We ran PBEsol ΔSCF on r²SCAN geometries on an Al atom (bonded to 5 O at 1.81 to 1.94 Å; 2.3 Å from the defect's centre; 3.4 Å into the amorphous Al2O3 from the electrode's outer plane) at an O vacancy (3.8 Å into the amorphous Al2O3 from the electrode's outer plane) in a stack of amorphous Al2O3 between W(110) electrodes with 6.2 more O per nm² (remark: atoms' shifts narrowly missed their lab check; one small model of the interface; the stack has a lower, rebuilt form; includes a wider rearrangement of the stack; a lower structure may be missing; a final state screened by an electron from the metal, up to 1 eV under the poorly screened one; the frozen core made Al's shifts 12% off in test molecules) and found that its ΔBE (Al 2p, same atom, with defect minus without) is 0.32 eV, its initial-state Al 2p binding energy shift relative to the same atom in the defect-free structure is 0.77 eV and its Al 2p chemical shift due to final-state effects, relative to the same atom in the defect-free system is -0.45 eV.
When the ligand transfer F* + SnCl4 → Cl* + SnFCl3, which hands Cl to a top Hf atom (originally bonded to 5 F and 3 O) on fluorinated (-111) facet of m-HfO$_2$ carrying 18.3 F per square nanometre (1.31 nm² surface cell) is calculated with HSE06-D3(BJ)//r²SCAN+rVV10 (remark: not checked against measurements; the starting site has a lower form; the surface is metastable, as it has a lower form), the E$_{ads}$ before reaction (negative = bound) is -0.69 eV, the energy of reaction between the separated reactants and the separated products is 0.71 eV, the reaction energy from the separated reactants to the adsorbed products, before desorption is -0.64 eV and the ΔE$_{des}$ of the gaseous product is 1.34 eV.
We ran r2SCAN on interstitial O near the orthorhombic Hf$_{0.5}$Zr$_{0.5}$O$_2$(100)/amorphous Al$_2$O$_3$ interface (site in a-Al$_2$O$_3$ at 4.4 Å from interface no. 1, coordinated by 3 Al in the 0 state and by 3 Al in the -2 state) (remark: one site in one model; the defect moves or rebonds away from this site; not converged with the cell's size; its depth differs with its charge; the same calculation in HSE06 missed its lab check) and found that its ε(0/-2) − E$_{VBM}$ (orthorhombic Hf$_{0.5}$Zr$_{0.5}$O$_2$) is 1.76 eV.
When α-Ga2O3 (R-3c) with H on 2.08% of the O sites (1.3×10²¹ cm⁻³) (periodic array of neutral dopants, at the undoped r2SCAN lattice, no spin-orbit coupling) is calculated with TASK on r²SCAN geometries (remark: not checked against measurements), the unfolded-band spectral weight at k$_F$ is 52 %, the hydrogen admixture in the band at the Fermi energy is 0.8 % and the pre-doping band weight on the replaced atom at E$_F$ is 1.0 %.
We ran HSE06 ΔSCF on r²SCAN+rVV10 geometries on a surface Zn atom (bonded to 3 O, and to N of the adsorbate; 0.3 Å above the adsorbate-free surface's top heavy atom) beside the adsorbed product of the step SiH2(NEt2)2 → SiH2(NEt2)* + NEt2* on clean (10-10) surface of wurtzite ZnO (surface coverage 0.75 nm⁻²) (remark: its lab check passed, but had no case like this; the product may have lower forms) and found that its Zn 2p3/2 core-level shift with respect to the substrate line is 0.97 eV.
We ran r²SCAN+rVV10 on tetragonal SrTiO$_3$(001) in a reconstructed, hydroxylated SrO-terminated form with OH shared between two Sr and lattice OH, after Br substitution of 5.0 OH nm⁻² (1.21 nm² surface cell) (remark: a rebuilt layer, which a real surface needn't reach) and found that its initial mean Bader charge of surface Sr later bonded to 2 added Br is 1.63 e, its Q$_{Bader}$ (mean, after modification) of surface Sr bonded to 2 added Br is 1.61 e, its average initial length of the Sr–O back bonds left unbroken by the modification, for surface Sr atoms that bond to 2 added Br is 2.625 Å and its mean d(Sr–O) of intact back bonds, post-modification, surface Sr with 2 added Br is 2.644 Å.
When an In-vacancy defect near the interface of pseudomorphically strained In$_{0.5}$Ga$_{0.5}$As on InP(001) (8.1 Å into the In$_{0.5}$Ga$_{0.5}$As from interface 1, site bonded to 4 As) is calculated with HISS (remark: one site in one model; a metastable level in HSE06; the same calculation in HSE06 missed its lab check), the -1/-2 trap level above the In$_{0.5}$Ga$_{0.5}$As valence band edge is 0.54 eV.
We ran RPBE + harmonic transition-state theory on rescaled rev-vdW-DF2 geometries and vibrations on outward H diffusion at TaSi$_2$(10-12) (Si-terminated) (at 9.8 H nm⁻² (10 in the cell), for the most weakly bound atom with the others left on the surface: lowest-energy site down to 2.15 Å → lowest-energy surface site, tunneling ignored) (remark: not checked against measurements; metastable, as a structure with another adatom moved lies lower) and found that its common logarithm of the first-order rate constant (s⁻¹) at 200 °C is 10.9, its common logarithm of the first-order rate constant (s⁻¹) at 300 °C is 11.3 and its common logarithm of the first-order rate constant (s⁻¹) at 400 °C is 11.6.
We ran HSE06 + transition-state theory with r²SCAN prefactors on amorphous indium gallium zinc oxide (In:Ga:Zn = 10:1:1 in atomic ratio) with interstitial hydrogen (averaged over sites) (remark: a learned potential made the glass; not checked against measurements; in r2SCAN it would probably ionise first at some sites) and found that its log₁₀ Γ (Γ in s⁻¹), minimum-barrier H hop between metal sites, charge -1, T = 100 °C is 1.4.
When H$_3$O⁺-assisted Si–O bond scission by HF in the aluminum silicate cluster SiF$_3$-OAl(OH)$_2$(H$_2$O) in water (3 more waters included explicitly, 1 mol dm⁻³ etchant with its components already associated, proceeds associatively) is calculated with r²SCAN-D4/SMD//B3LYP-D4 (remark: this method missed its lab check; includes the metal's uptake of water; the metal may hold too few waters; forms with a further bridge, which can be much lower, were left out), the Gibbs free energy of the reactant complex relative to the separated reactants at 25 °C is -67.9 kJ mol⁻¹, the ΔG‡(TS1) vs. separated reactants (Si–F formation, 25 °C) is -46.9 kJ mol⁻¹, the Gibbs free energy of the first intermediate (adduct) relative to the separated reactants at 25 °C is -66.7 kJ mol⁻¹, the Gibbs free energy of TS2 (2 H transfers) relative to the separated reactants at 25 °C is -39.3 kJ mol⁻¹, the Gibbs free energy of the second intermediate (adduct) relative to the separated reactants at 25 °C is -44.7 kJ mol⁻¹ and the ΔG‡ for Si-O bond formation via TS3 measured from the separated reactants at 25 °C is -31.3 kJ mol⁻¹.
We ran rev-vdW-DF2 on the reaction Ru(dmpd)2(g) + CH3OH(g) → Ru(s) + 2 Hdmpd(g) + HCHO(g) (Hdmpd: 2,4-dimethyl-1,3-pentadiene, dmpd: 2,4-dimethylpentadienyl) (remark: this method missed its lab check, putting depositions too far uphill) and found that its ΔE$_{elec}$ of reaction is -0.06 eV, its Δ$_r$G at 200 °C, p$_i$ = 1 bar for every gas is -1.33 eV, its Δ$_r$G at 300 °C, p$_i$ = 1 bar for every gas is -1.57 eV and its Δ$_r$G at 400 °C, p$_i$ = 1 bar for every gas is -1.81 eV.
When the reaction W(C6H6)2(g) + 6 HCHO(g) → W(s) + 6 C2H2(g) + 6 CO(g) + 6 H2(g) is calculated with CCSD(T) with measured sublimation enthalpies, the ΔH$_{rxn}$(298 K) is 10.17 eV.
We ran ωB97M-V/C-PCM//B3LYP-D4 on water-induced Si–O bond scission of Si(OH)$_3$-OH in aqueous medium (no additional explicit waters, 1 M etchant, associative pathway) (remark: this method missed its lab check; the change with temperature is unreliable) and found that its lg(k/s⁻¹) per bond from Eyring theory in pure H2O at 80 °C is -8.5 and its lg(k/s⁻¹) per bond from Eyring theory in pure H2O at 160 °C is -5.5.
When niobium interstitial in amorphous TiSi (geometry-optimized from the largest cavities, site average) is calculated with PBEsol on r²SCAN geometries (remark: not checked against measurements; a learned potential made the glass), the dissolution energy relative to bulk Nb is 0.04 eV.
We ran PBEsol on GaP (gallium phosphide) (F-43m, no. 216) (under (111)[11-2] shear, all other stress components relaxed) (remark: the same calculation in r2SCAN missed its lab check; another distortion may set in much earlier) and found that its ideal shear strength (first maximum of the true stress) is 6.62 GPa.
When the recoil ejection of SiO from the surface of (10-10) facet of β-Si$_3$N$_4$, bare before replacement of 2 N by 3 O at 3.0 nm⁻² (SiO (bridging ligands included) kicked normal to and out of the surface, 2 Si-N, 1 Si-O and 1 O-Si bonds to the surface, Si lying 0.88 Å below the top atom, 1.32 nm² lateral cell, 0 K) is calculated with r2SCAN (remark: on a coarse k-mesh that may miss the band edges), the theoretical band gap E$_g$ of the slab prior to recoil is 3.65 eV.